r2SCAN gives AsAuKRb (No. 11) a smallest separation between any gold atom and another atom of 2.504 angstrom.